Calculated properties

r2SCAN predicts that Y2Cu3Al (Fmmm, no. 69) has an occupation n_4d per Y atom of 2.1, an occupied Y 4d band center relative to the Fermi level of -2.18 eV, an occupation n_3d per Cu atom of 9.7, an occupied Cu 3d band center relative to the Fermi level of -3.18 eV, an occupation n_3p per Al atom of 2.7 and an occupied Al 3p band center relative to the Fermi level of -2.13 eV.
r²SCAN+rVV10 predicts that NaAu2Sb2 (C2/m, no. 12) has an occupation n_5d per Au atom of 9.7, an occupied Au 5d band center relative to the Fermi level of -4.61 eV, an occupation n_5s per Sb atom of 1.8, an occupied Sb 5s band center relative to the Fermi level of -9.32 eV, an occupation n_5p per Sb atom of 3.6 and an occupied Sb 5p band center relative to the Fermi level of -3.04 eV.